Computed values

Calculations on CaBePH (P3m1) with r²SCAN+SOC yield a r2SCAN gap with SOC of 1.46 eV.

Calculations on Mg2ZnMoN4 (I-42m) with r²SCAN+SOC yield a r2SCAN gap with SOC of 1.96 eV.

Calculations on K8ThMo6O24 (P-1) with r²SCAN+SOC yield a r2SCAN gap with SOC of 4.42 eV.

Calculations on KMg4AsP2 (P4/mmm) with r²SCAN+SOC yield a r2SCAN gap with SOC of 1.42 eV.

Calculations on Ba3SrCa2Te6 (C2/m) with r²SCAN+SOC yield a r2SCAN gap with SOC of 1.62 eV.

With r²SCAN+SOC, we obtain for monoclinic RbTaO3 a r2SCAN gap with SOC of 4.09 eV.

Calculations on C16H18N4O2 (P-1) with r²SCAN+SOC yield a r2SCAN gap with SOC of 3.56 eV.

With r²SCAN+SOC, we obtain for C13H16O3Si (Cc) a r2SCAN gap with SOC of 3.13 eV.

Calculations on C4H7K3O12P2 (P-1) with r²SCAN+SOC yield a r2SCAN gap with SOC of 5.53 eV.

Calculations on Tl2SrP2O6 (C2/m) with r²SCAN+SOC yield a r2SCAN gap with SOC of 3.50 eV.

Calculations on C30H30HgN4 (P-1) with r²SCAN+SOC yield a r2SCAN gap with SOC of 1.77 eV.

Calculations on Li3Y(BO3)2 (P21/c) with r²SCAN+SOC yield a r2SCAN gap with SOC of 5.83 eV.

Calculations on GeP7 (P21/c) with r²SCAN+SOC yield a r2SCAN gap with SOC of 0.77 eV.

Calculations on Ag2Pd(NO2)4 (P21/c) with r²SCAN+SOC yield a r2SCAN gap with SOC of 2.15 eV.

With r²SCAN+SOC, we obtain for RbK2InCl4 (P2/m) a r2SCAN gap with SOC of 3.72 eV.

With r²SCAN+SOC, we obtain for SbS2 (C2/m) a r2SCAN gap with SOC of 1.30 eV.

With r²SCAN+SOC, we obtain for Rb4TiO4 (P-1) a r2SCAN gap with SOC of 3.43 eV.

With r²SCAN+SOC, we obtain for LaAlGe2O7 (P21/c) a r2SCAN gap with SOC of 4.17 eV.

Calculations on Ca2SnSe4 (Pnma) with r²SCAN+SOC yield a r2SCAN gap with SOC of 2.00 eV.

Calculations on Ca2TiO4 (P21/c) with r²SCAN+SOC yield a r2SCAN gap with SOC of 4.75 eV.

With r²SCAN+SOC, we obtain for RaCa6O(PO4)4 (R-3m) a r2SCAN gap with SOC of 4.98 eV.

Calculations on ScOF (Fddd) with r²SCAN+SOC yield a r2SCAN gap with SOC of 5.29 eV.

With r²SCAN+SOC, we obtain for Cs2Au2TiTe4 (C222) a r2SCAN gap with SOC of 0.94 eV.

Calculations on Na2MgGeO4 (Pc) with r²SCAN+SOC yield a r2SCAN gap with SOC of 4.04 eV.